Simulation summary

HSE predicts that Cl on C's site in C in Fd-3m (charge 0, spin 3/2, about C2v symmetry, nucleus: C with 4 C at 1.52 to 1.55 Å, 2.29 Å from the atom with the most spin, mean of 4 alike) (remark: the ground state is unsure) has an A_iso(¹³C) of 11.9 MHz, a b(¹³C) (where A∥ = a + 2b) of 1.01 MHz, a local spin population from Voronoi analysis of 0.028 electrons, a local s-channel spin population (PAW-sphere projection) of 0.005 electrons and a l = 1 component of the spin population in the atom's PAW sphere of 0.011 electrons.
PBEsol on HSE06 geometries predicts that fluorine incorporated on the carbon sublattice in β-carborundum (3C polytype, charge +2, spin 1/2, about C3v symmetry, nucleus: C with 4 Si at 1.87 to 1.89 Å, 4.53 Å from the atom with the most spin, mean of 6 alike) (remark: probably depends on the cell's size) has an A_iso(¹³C) of 15.7 MHz, a b(¹³C) (where A∥ = a + 2b) of 0.17 MHz and a local spin population from Voronoi analysis of 0.004 electrons.